| Compound | System | Functional | Remark | Infrared intensity (per cell, summed over both in-plane directions) [km/mol] |
|---|---|---|---|---|
| OH-terminated amorphous SiO₂ (4.1 OH nm⁻²) | band of the O-H stretch of hydrogen-bonded OH bonded to Si (the lower in wavenumber of 2 such; one mode per cell) at the reacting site before the step O-H* + SiMe3(NC4H8) → O-SiMe2(NC4H8)* + CH4, 1.5 nm² per periodic cell | PBEsol | not checked against measurements; one small patch, and a learned potential made the glass; rough, from few k-points | 2600 |